## Nb2CoAl3 [P63/mmc]
r²SCAN results
average volume per atom: 14.7 Å3/atom

## HfTa4Sb4 [I4/m]
r²SCAN results
average volume per atom: 21.5 Å3/atom

## AgBC4P3N [R3m]
PET-MAD-S 1.6 (machine-learned potential) results
average volume per atom: 25.4 Å3/atom

## Y8FeSb3Te3Se [R-3m]
r²SCAN results
average volume per atom: 28.6 Å3/atom